DFT results

## F-terminated Si(100)-(2×1) (one F per dimer atom), one impact of a neutral 15 eV Ar atom, θ<sub>i</sub> = 0°, aim point 0.1 Å off the centre of the largest gap between the top atoms, impact parameters 1.89 Å to Si (1.2 Å below the top) and 0.15 Å to Si (2.5 Å below the top), T = 0 K, depth zero at the host's topmost atom and positive inward
r2SCAN molecular dynamics results
remark: one trajectory, not a mean
distance from the impinging particle to its closest neighbor after 49.1 fs of simulation time: 2.06 Å
distance from the impinging particle to its closest neighbor after 53.9 fs of simulation time: 1.90 Å
distance from the impinging particle to its closest neighbor after 155.6 fs of simulation time: 3.00 Å
distance from the impinging particle to its closest neighbor after 281.6 fs of simulation time: 2.43 Å
distance from the impinging particle to its closest neighbor after 386.6 fs of simulation time: 3.59 Å
distance from the impinging particle to its closest neighbor after 476.6 fs of simulation time: 3.62 Å

## Mo(110), with half a layer of O in threefold hollows (2×1), one impact of a neutral 15 eV Ar atom, incident along the normal, on a line that passes 0.97 Å from Mo 0.1 Å below the top and 1.70 Å from Mo at the top, slab at 0 K, depths below the host's highest atom, negative above it
r2SCAN molecular dynamics results
remark: one trajectory, not a mean
distance from the impinging particle to its closest neighbor after 1.3 fs of simulation time: 3.77 Å
distance from the impinging particle to its closest neighbor after 8.9 fs of simulation time: 3.30 Å
distance from the impinging particle to its closest neighbor after 16.6 fs of simulation time: 2.90 Å
distance from the impinging particle to its closest neighbor after 24.4 fs of simulation time: 2.35 Å
distance from the impinging particle to its closest neighbor after 33 fs of simulation time: 1.84 Å
distance from the impinging particle to its closest neighbor after 37.4 fs of simulation time: 1.77 Å

## fluorinated monoclinic HfO2(-111), with 18.3 F per nm², one impact of a neutral 25 eV Ar atom, incident at 75° from the normal, on a line that passes 0.66 Å from F 1.8 Å above the top and 1.29 Å from F 1.0 Å above the top, slab at 0 K, depths below the host's highest atom, negative above it
r2SCAN molecular dynamics results
remark: one trajectory, not a mean
distance from the impinging particle to its closest neighbor after 36.7 fs of simulation time: 2.69 Å
distance from the impinging particle to its closest neighbor after 42.7 fs of simulation time: 2.56 Å
distance from the impinging particle to its closest neighbor after 60.5 fs of simulation time: 2.44 Å
distance from the impinging particle to its closest neighbor after 75 fs of simulation time: 1.72 Å
distance from the impinging particle to its closest neighbor after 102.9 fs of simulation time: 3.11 Å
distance from the impinging particle to its closest neighbor after 125.6 fs of simulation time: 3.52 Å